Simulation summary

formula & symmetry & system & functional & result \\
\hline
Bi2Te3-type diindium tritelluride & R$\bar{3}$m & (0001) surface & r2SCAN+rVV10 & γ$_{surf}$ 0.18 J/m2 \\
Mg$_{32}$S$_{6}$Se$_{25}$Te & P$\bar{6}$m2 & (11$\bar{2}$1) surface & PBEsol & γ$_{surf}$ 0.61 J/m2 \\
Hf$_{29}$InN$_{40}$ & C2/m & - & r2SCAN & magnetic moment 0.00 Bohr magnetons per atom \\
MgRb$_{2}$Se$_{4}$Sn & I$\bar{4}$2m & - & r2SCAN+rVV10 & bulk modulus B$_{0}$ 25 GPa \\
AlCuN$_{4}$Si$_{2}$ & Pc & - & r2SCAN & theoretical bandgap energy 2.60 eV \\
Mo$_{13}$Sn$_{2}$ & I4/mmm & - & r2SCAN & mean atomic volume 17.0 Å³/atom \\
AgAu$_{2}$LiO$_{6}$Ti$_{2}$ & C2/m & - & r2SCAN & shear elastic modulus 44 GPa; Young's modulus 117 GPa \\
BCo$_{18}$Ge$_{17}$ & Imm2 & - & r2SCAN & formation energy from the elements -0.02 eV per atom \\
KNaSb2F10 & P1 & - & r2SCAN+rVV10 & formation energy from the elements -2.73 eV per atom \\
behierite (tantalum orthoborate) & - & - & an optimally tuned hybrid (PBE-based, with a spin-orbit correction) & theoretical lowest direct band gap minus fundamental band gap from the optimally tuned hybrid 0.05 eV \\
B$_{10}$La$_{9}$Pt$_{26}$ & I4mm & - & r2SCAN & magnetic moment 0.00 Bohr magnetons per atom \\
GaO$_{3}$Y & Pnma & - & r2SCAN+rVV10 & bulk modulus B$_{0}$ 178 GPa \\
BeMgTe$_{3}$Zn & Cc & - & HSEsol & formation energy from the elements -0.68 eV per atom \\
Al$_{7}$Ti$_{3}$ & C2/m & (510) surface & the study of adsorption in HSE06+D4 (starting from r2SCAN's structures) & adsorption energy ΔE_H calculated with HSE06+D4 -1.01 eV; adsorption energy ΔE_N calculated with HSE06+D4 -2.31 eV; hydrogen adsorption energy minus nitrogen adsorption energy using HSE06 with the D4 dispersion correction 1.30 eV \\
aluminium tantalate & C2/m & - & r2SCANh & magnetic moment 0.00 Bohr magnetons per atom \\
3R-molybdenum(IV) selenide & R3m & - & r2SCAN+rVV10 & shear elastic modulus 34 GPa; Young's modulus 83 GPa \\